Simulation summary

According to r2SCAN, MgZnO2 (Pmc21) with Mo on 12.5% of the Zn sites (2.6×10²¹ cm⁻³) (ordered alloy, periodic array of neutral dopants, at the undoped r2SCAN lattice, site symmetry m, no spin-orbit coupling) (remark: not checked against measurements; the host is distorted throughout the cell; another form is close in energy, and other methods may prefer it) has a computed gap between the doped cell's filled and empty bands (at the sampled k-points) of 1.432 eV.